DFT results

We ran rev-vdW-DF2 on NH$_{3}$ adsorbed on Co/Si-terminated CoSi$_{2}$(110) (1.21 nm² surface supercell) and found that its work function at an adsorbate density of 0.8 nm⁻² is 4.33 eV, its q$_{Bader}$ per adsorbate (average, 0.8 nm⁻²) is 0.12 e, its work function at an adsorbate density of 3.3 nm⁻² is 2.84 eV, its q$_{Bader}$ per adsorbate (average, 3.3 nm⁻²) is 0.06 e, its work function at an adsorbate density of 4.9 nm⁻² is 2.51 eV and its q$_{Bader}$ per adsorbate (average, 4.9 nm⁻²) is 0.01 e.